First-principles data

PBEsol on HSE06 geometries gives the Mn_Ga–P_N center in GaN (charge +1, spin 3/2, about Cs symmetry, nucleus: Ga with 4 N at 1.93 to 1.98 Å, 3.28 Å from the atom with the most spin, mean of 2 alike) a CQ(⁶⁹Ga) of 9.67 MHz and a Voronoi spin population of the atom of 0.013 electrons. r2SCAN on HSE06 geometries gives the Be_Ga–Ge_Ga center in β-Ga2O3 [C2/m] (charge +1, spin 1/2, on the Ga site with 4 O at a mean 1.84 Å and the Ga site with 4 O at a mean 1.84 Å, about C1 symmetry, nucleus: Ga with 6 O at 1.91 to 2.12 Å, 2.12 Å from the atom with the most spin) a CQ(⁶⁹Ga) of 21.7 MHz and a Voronoi spin population of the atom of -0.007 electrons.